Computed values

Compound & Space group & Theory & Result \\
\hline
Sc$_{3}$Pd$_{2}$Ni & P4/mmm, no. 123 & MACE-MPA-0 (machine-learned potential) & G$_{Hill}$ 38.93 GPa; Young's modulus (Voigt–Reuss–Hill average) 103.9 GPa; elastic modulus C$_{11}$ 150.5 GPa; elastic modulus C$_{12}$ 77.99 GPa; elastic modulus C$_{13}$ 82.35 GPa; elastic modulus C$_{33}$ 153.2 GPa \\
Y$_{2}$MoAl$_{3}$ & R-3m, no. 166 & PET-OMat-S (machine-learned potential) & G$_{Hill}$ 48.28 GPa; Young's modulus (Voigt–Reuss–Hill average) 122.5 GPa; elastic modulus C$_{11}$ 141.7 GPa; elastic modulus C$_{12}$ 49.82 GPa; elastic modulus C$_{13}$ 63.90 GPa; elastic modulus C$_{33}$ 157.6 GPa \\
Ba$_{2}$ZnO$_{2}$Cl$_{2}$ & C2/m, no. 12 & DFT (PBEsol) & G$_{Hill}$ 18.35 GPa; Young's modulus (Voigt–Reuss–Hill average) 47.84 GPa; polycrystalline Poisson's ratio ν (Hill average) 0.303; longitudinal sound velocity v$_{l}$ (polycrystalline) 3.729 km/s; S-wave velocity of the polycrystalline material 1.980 km/s; Debye temperature Θ$_{D}$ from the average sound velocity 233.5 K \\
ZnY$_{2}$ScC & P4/mmm, no. 123 & PET-MAD-S 1.6 (machine-learned potential) & G$_{Hill}$ 53.50 GPa; Young's modulus (Voigt–Reuss–Hill average) 131.4 GPa; elastic modulus C$_{11}$ 161.1 GPa; elastic modulus C$_{12}$ 28.22 GPa; elastic modulus C$_{13}$ 41.24 GPa; elastic modulus C$_{33}$ 185.0 GPa \\
CuHg$_{2}$ScTe$_{4}$ & Cm, no. 8 & MACE-MPA-0 (machine-learned potential) & G$_{Hill}$ 11.02 GPa; Young's modulus (Voigt–Reuss–Hill average) 29.93 GPa; polycrystalline Poisson's ratio ν (Hill average) 0.358; longitudinal sound velocity v$_{l}$ (polycrystalline) 2.831 km/s; S-wave velocity of the polycrystalline material 1.332 km/s; Debye temperature Θ$_{D}$ from the average sound velocity 137.7 K \\
MgB$_{2}$SiN$_{4}$ & I-42m, no. 121 & DFT (PBEsol) & G$_{Hill}$ 161.4 GPa; Young's modulus (Voigt–Reuss–Hill average) 401.8 GPa; elastic modulus C$_{11}$ 391.4 GPa; elastic modulus C$_{12}$ 187.7 GPa; elastic modulus C$_{13}$ 185.4 GPa \\
CsRb5Au2Br4 & C2/m & MACE-MPA-0 (machine-learned potential) & G$_{Hill}$ 6.31 GPa; Young's modulus (Voigt–Reuss–Hill average) 16.10 GPa; maximum phonon frequency at Γ (simulation cell) 88.92 1/cm; mixing enthalpy with respect to Immm Rb$_{3}$AuBr$_{2}$ and Immm Cs$_{3}$AuBr$_{2}$ 1.489 meV/atom; polycrystalline Poisson's ratio ν (Hill average) 0.276; longitudinal sound velocity v$_{l}$ (polycrystalline) 2.239 km/s \\
InGaAl2O6 & R3m, no. 160 & MACE-MPA-0 (machine-learned potential) & G$_{Hill}$ 77.41 GPa; Young's modulus (Voigt–Reuss–Hill average) 203.5 GPa; elastic modulus C$_{11}$ 282.0 GPa; elastic modulus C$_{12}$ 181.5 GPa; elastic modulus C$_{13}$ 104.9 GPa; elastic modulus C$_{33}$ 304.1 GPa \\
AlNbO$_{4}$ & F-43m, no. 216 & MACE-MPA-0 (machine-learned potential) & G$_{Hill}$ 17.30 GPa; Young's modulus (Voigt–Reuss–Hill average) 48.46 GPa; elastic modulus C$_{11}$ 96.08 GPa; elastic modulus C$_{12}$ 73.60 GPa; elastic modulus C$_{44}$ 23.10 GPa; polycrystalline Poisson's ratio ν (Hill average) 0.400 \\
Ca2MnAg3Ge4 & C222 & SevenNet-l3i5 (machine-learned potential) & G$_{Hill}$ 21.31 GPa; Young's modulus (Voigt–Reuss–Hill average) 57.29 GPa; maximum phonon frequency at Γ (simulation cell) 221.8 1/cm; mixing enthalpy with respect to I4/mmm CaAg$_{2}$Ge$_{2}$ and I4/mmm CaMn$_{2}$Ge$_{2}$ 5.273 meV/atom; polycrystalline Poisson's ratio ν (Hill average) 0.344; longitudinal sound velocity v$_{l}$ (polycrystalline) 3.817 km/s \\
Li$_{4}$Be$_{4}$AsP$_{3}$ & Imm2, no. 44 & PET-MAD-S 1.6 (machine-learned potential) & G$_{Hill}$ 42.42 GPa; Young's modulus (Voigt–Reuss–Hill average) 103.2 GPa; polycrystalline Poisson's ratio ν (Hill average) 0.216; longitudinal sound velocity v$_{l}$ (polycrystalline) 7.291 km/s; S-wave velocity of the polycrystalline material 4.386 km/s; Debye temperature Θ$_{D}$ from the average sound velocity 591.7 K \\
Na$_{2}$La$_{2}$SSe$_{3}$ & P3m1, no. 156 & SevenNet-0+D3(BJ) (machine-learned potential) & G$_{Hill}$ 13.77 GPa; Young's modulus (Voigt–Reuss–Hill average) 36.58 GPa; elastic modulus C$_{11}$ 67.96 GPa; elastic modulus C$_{12}$ 25.75 GPa; elastic modulus C$_{13}$ 19.79 GPa; elastic modulus C$_{33}$ 55.13 GPa \\